At the PBEsol on HSE06 geometries level, Hf on Al's site next to a vacancy of N in wurtzite AlN (P63mc) (charge +1, spin 1/2, about Cs symmetry, nucleus: Al with 3 N at 1.86 to 1.89 Å, 2.98 Å from the atom with the most spin) (remark: the isotropic part lacks core polarization) shows an a_iso(²⁷Al) of -16.6 MHz and an axial part b of the aluminum-27 hyperfine interaction (A∥ = A_iso + 2b) of -1.46 MHz.